Computed values

amorphous InGaZnO4 (cooled at 270 K/ps), Zn atom (bonded to 4 O; 3.85 Å from the defect) at an O vacancy holding one H (charge +1; as H on metal; the missing O was bonded to 2 In and 1 Ga; nearest metals Ga at 1.5 Å, In at 2.2 Å, In at 2.7 Å, Ga at 3.5 Å and Ga at 3.6 Å); r2SCAN (remark: such values missed their lab check; a learned potential made the glass; the sign means little, as η is near 1); quadrupole coupling C_Q of ⁶⁷Zn 12.7 MHz; field-gradient asymmetry η 0.97
amorphous oxide with a metal composition of In:Ga:Zn = 1:1:2, Zn atom (bonded to 5 O at 1.94 to 2.44 Å), non-defective cell, melt-quench realization 5; HSE06 on r2SCAN geometries (remark: such values missed their lab check; a learned potential made the glass); quadrupole coupling C_Q of ⁶⁷Zn 22.7 MHz
amorphous Ga-Zn oxide (Ga:Zn = 1:5), Zn atom (bonded to 4 O; 2.73 Å from the defect) at interstitial H (charge +1; as a hydroxyl; nearest metals Zn at 2.3 Å, Zn at 2.4 Å, Zn at 2.5 Å, Zn at 2.7 Å and Zn at 3.0 Å); r2SCAN (remark: such values missed their lab check; a learned potential made the glass); quadrupole coupling C_Q of ⁶⁷Zn 17.7 MHz; field-gradient asymmetry η 0.23
amorphous In-Ga-Zn oxide (In:Ga:Zn = 1:1:4), Zn atom (bonded to 4 O; 3.64 Å from the defect) at an O vacancy holding two H (charge +2; as one H on metal and a hydroxyl; the missing O was bonded to 2 Ga and 1 Zn; nearest metals Ga at 1.8 Å, Zn at 1.9 Å, Ga at 2.0 Å, Ga at 3.2 Å and Ga at 3.4 Å); HSE06 on r2SCAN geometries (remark: such values missed their lab check; a learned potential made the glass); quadrupole coupling C_Q of ⁶⁷Zn -19.1 MHz
amorphous indium zinc oxide with an atomic In:Zn ratio of 1:3, Zn atom (bonded to 4 O; 2.74 Å from the defect) at interstitial H (charge +1; as a hydroxyl; nearest metals Zn at 2.1 Å, Zn at 2.4 Å, In at 2.6 Å, In at 2.7 Å and Zn at 2.7 Å); HSE06 on r2SCAN geometries (remark: such values missed their lab check; a learned potential made the glass; includes a lasting rearrangement of the glass); quadrupole coupling C_Q of ⁶⁷Zn 25.0 MHz